formula	case	theory	remark	pseudocubic short-axis length [Å]	intermediate pseudo-cubic cell parameter [Å]	longest pseudocubic axis [Å]
antipolar orthorhombic (Pbca) ZrO2 with Y on 12.5% of the cation sites, Ce on 6.25% of the cation sites and compensating vacancies on 3.12% of the O sites	stress-free, one quasi-random Zr26Y4Ce2O62 cell	r2SCAN+rVV10	the antipolar phase is strongly distorted	5.118	5.170	5.253
Lu-doped monoclinic HfO2 (P21/c) with Lu on 6.25% of cation sites and charge-compensating vacancies on 1.56% of O sites	stress-free, one quasi-random Hf30Lu2O63 cell	DFT-PBEsol	not checked against measurements	5.113	5.186	5.282
polar orthorhombic (Pca21) HfO2	clamped to the polar phase's (001) plane at +3% biaxial strain, in its own lowest orientation	DFT (LDA)	not checked against measurements	4.877	5.127	5.338
t-phase HfO2 (P42/nmc) with 6.25% La (cation-site basis) and 1.56% compensating O vacancies (O-site basis)	clamped to the polar phase's (111) plane at +2% biaxial strain, in its own lowest orientation, one quasi-random Hf30La2O63 cell	DFT (r2SCAN)	not checked against measurements; the tetragonal cell is distorted, and is tetragonal only on average	5.135	5.150	5.240